Simulation summary

compound & symmetry & system & theory & remark & result \\
\hline
BaSO3 & Pm, no. 6 & - & DFT-r2SCAN & - & powder SHG coefficient 0.89 pm/V; maximum SHG coefficient d for parallel pump and harmonic polarizations 1.55 pm/V; Miller's ratio 0.122 pm/V \\
beta-GaSe & P6_3/mmc, no. 194 & - & r2SCAN+rVV10 & - & vibrational free energy F_vib at T = 50 K 30 meV atom⁻¹; vibrational free energy F_vib at T = 100 K 25 meV atom⁻¹; vibrational free energy F_vib at T = 200 K 5 meV atom⁻¹; vibrational free energy F_vib at T = 298 K -26 meV atom⁻¹; vibrational free energy F_vib at T = 600 K -165 meV atom⁻¹; vibrational free energy F_vib at T = 1000 K -409 meV atom⁻¹ \\
InYS2 & R3m, no. 160 & hole carriers & r2SCAN with spin–orbit coupling & - & Seebeck coefficient α for a doping density of 1e+18/cm³ at 900 K 514 μV K⁻¹; Seebeck coefficient α for a doping density of 1e+19/cm³ at 900 K 324 μV K⁻¹; Seebeck coefficient α for a doping density of 1e+20/cm³ at 900 K 147 μV K⁻¹ \\
Y2Ba9Si6O24 & R-3, no. 148 & - & DFT-r2SCAN & without LO-TO splitting & top zone-centre optical mode 1000 cm-1 \\
Ga2ZnSe2S2 & P1, no. 1 & - & DFT-r2SCAN & without LO-TO splitting & top zone-centre optical mode 347 cm-1 \\
double perovskite TaYSr2O6 & - & conduction electrons & HSE06 with spin–orbit coupling & - & Seebeck coefficient α for a doping density of 1e+18/cm³ at 300 K -472 μV K⁻¹; Seebeck coefficient α for a doping density of 1e+19/cm³ at 300 K -280 μV K⁻¹; Seebeck coefficient α for a doping density of 1e+20/cm³ at 300 K -132 μV K⁻¹; Seebeck coefficient α for a doping density of 1e+21/cm³ at 300 K -78 μV K⁻¹ \\
LaNiO4 & P-1, no. 2 & T = 600 K & r2SCAN+U & - & 50% thermal conductivity accumulation frequency 71 cm-1; 90% thermal conductivity accumulation frequency 269 cm-1 \\
CdZr2 & I4/mmm, no. 139 & - & DFT-r2SCAN & - & vibrational free energy F_vib at T = 50 K 23 meV atom⁻¹; vibrational free energy F_vib at T = 100 K 17 meV atom⁻¹; vibrational free energy F_vib at T = 200 K -7 meV atom⁻¹; vibrational free energy F_vib at T = 298 K -42 meV atom⁻¹; vibrational free energy F_vib at T = 600 K -196 meV atom⁻¹; vibrational free energy F_vib at T = 1000 K -459 meV atom⁻¹ \\
Ba3Li4Sb4 & Immm, no. 71 & hole carriers & r2SCAN with spin–orbit coupling & The undoped crystal's own electrons and holes change the coefficient by 10 μV/K or more up to 10²⁰ per cm³ at 300 K, up to 10²⁰ at 600 K and up to 10²⁰ at 900 K, and the second set's often at heavier doping and lower temperature too. Those values, of which some even have their sign reversed, hang on the overlap, and on giving electrons and holes the same relaxation time. r2SCAN can close a real gap. HSE06 gives these bands a gap of 0.02 eV & Seebeck coefficient α for a doping density of 1e+18/cm³ at 900 K -3 μV K⁻¹; Seebeck coefficient α for a doping density of 1e+19/cm³ at 900 K -1 μV K⁻¹; Seebeck coefficient α for a doping density of 1e+20/cm³ at 900 K 22 μV K⁻¹; Seebeck coefficient α for a doping density of 1e+21/cm³ at 900 K 52 μV K⁻¹ \\
NiP2S6 & C2, no. 5 & T = 300 K & r2SCAN+rVV10 & - & phonon thermal conductivity in the a direction inside one 100 nm grain 6.8 W/m·K; lattice thermal conductivity κL of an individual 100 nm crystallite along the b axis 6.4 W/m·K; lattice thermal conductivity along the c axis within a single 100 nm grain 1.6 W/m·K \\
AlInZn3O6 & R3m, no. 160 & T = 600 K & DFT-r2SCAN & - & Λ_median of heat-carrying phonons 48 nm; median speed of heat-carrying phonons 2.9 km s⁻¹; median τ of heat-carrying phonons 15 ps \\
RhAsS & Pca2_1, no. 29 & - & HSE06 with spin–orbit coupling & - & intrinsic σ/τ along the a axis at 900 K 0.00020 ×10¹⁸ per Ω m s; relaxation-time-normalized electrical conductivity of the undoped crystal parallel to the b axis at 900 K 0.00022 ×10¹⁸ per Ω m s; c-axis electrical conductivity per relaxation time σ/τ of the undoped material at 900 K 0.00023 ×10¹⁸ per Ω m s \\